Calculated properties

## α-cristobalite SiO₂(101) surface with 4.9 single silanol groups per nm², loss peak (mostly the O-H stretch of weakly hydrogen-bonded OH bonded to Si; the lower in wavenumber of 2 such) in the infrared difference spectrum (after less before, reacting groups only, field normal to the surface, 20 cm-1 line width) of the step O-H* + Si(nPr)(OMe)3 → O-Si(OMe)3* + C3H8, 1.6 nm² cell
r2SCAN+rVV10 results
remark: not checked against measurements; the product may have lower forms
magnitude of the negative IR difference peak per cell, as the intensity of one line of equal height: 52 km/mol